Computed values

Formula	Symmetry	Functional	Remark	Result
YNiAl6	P4/mmm	DFT (r2SCAN)	metallic, and in good metals electrons carry most of the heat	B/G ratio 1.52; longitudinal acoustic velocity 7.04 km/s; S-wave velocity VS 4.17 km/s; average sound speed v_avg 4.62 km/s; Debye temperature 527 K; κL,min 1.3 W m-1 K-1
tetragonal ordered NiIn0.5Al0.5	P4/mmm	DFT (r2SCAN)	-	Ni–Al nearest-neighbor distance 2.47 Å; Ni–In nearest-neighbor distance 2.73 Å
monoclinic K2PuS6Sc2	C2/m	r2SCAN+rVV10	-	magnitude of the Pu spin magnetic moment with spin-orbit coupling 3.75 μ_B; total spin mag. moment incl. SO coupling 3.86 μB per formula unit
Co2OF3	Cmcm	r2SCAN+U shifted to the HSE06 gap	-	refractive index n along [100] at λ = 589 nm 1.68; refractive index along the b axis at 589 nm 2.77; refractive index for 589 nm light polarised parallel to the c-axis 1.94
tetragonal Ge2O8PaPu	I-4m2	DFT (r2SCAN)	-	CBM effective mass 26.00 m₀
monoclinic C11H16Cl4	P2_1	r2SCAN+rVV10	-	average Bader volume per C atom 8.4 Å³; average Bader volume per H atom 6.6 Å³; average Bader volume per Cl atom 29.1 Å³
monoclinic CsSe4Tl	Cm	r2SCAN+rVV10	-	electron m* (∥ b) 0.065 m₀; effective mass mn* for electrons 9° away from the a axis 0.93 m₀; electron effective mass at 9° from c* 3.7 m₀
orthorhombic NbSi6Ta2	C222	DFT (r2SCAN)	-	density of states at the Fermi level with spin-orbit coupling 0.32 per eV per atom; spin-orbit-corrected cohesive energy E_coh 5.96 eV per atom